Calculated properties

When SiH3Cl (space group Cmc21) is calculated with AFQMC, the cohesive energy (E_coh) is 3.025 eV per atom. When KHCl2 (space group R-3m) is calculated with AFQMC, the cohesive energy (E_coh) is 2.862 eV per atom. When CFN (space group Pmmn) is calculated with AFQMC, the cohesive energy (E_coh) is 4.473 eV per atom. We ran AFQMC on CBrN (space group I4mm) and found that its cohesive energy (E_coh) is 4.086 eV per atom.